Calculated properties

Q: What does PBEsol give for trigonal CaSnSeO6 in P312?
A: The elastic constant C13 is 53.58 GPa, the elastic constant C33 is 118.1 GPa, the elastic constant C44 is 43.31 GPa, the Poisson's ratio (Hill average) is 0.287, the longitudinal speed of sound in a polycrystal is 6.063 km/s and the transverse speed of sound in a polycrystal is 3.311 km/s.

Task: estimate the PBEsol result for Mn3Ag2 in I4/mmm (remark: doubtful).
Answer: elastic constant C13 90.44 GPa, elastic constant C33 182.3 GPa, elastic constant C44 66.57 GPa, largest spin moment on one atom 2.815 μB, Poisson's ratio (Hill average) 0.295 and longitudinal speed of sound in a polycrystal 4.749 km/s

Task: estimate the PBEsol result for tetragonal MgCd4STe4 in I-4m2.
Answer: elastic constant C13 37.67 GPa, elastic constant C33 52.45 GPa, elastic constant C44 18.81 GPa, Poisson's ratio (Hill average) 0.356, longitudinal speed of sound in a polycrystal 3.424 km/s and transverse speed of sound in a polycrystal 1.617 km/s

Task: estimate the r2SCAN result for trigonal SrGe2Te3 in P-3m1.
Answer: elastic constant C13 31.77 GPa, elastic constant C33 80.03 GPa, elastic constant C44 45.58 GPa, Poisson's ratio (Hill average) 0.211, longitudinal speed of sound in a polycrystal 3.955 km/s and transverse speed of sound in a polycrystal 2.393 km/s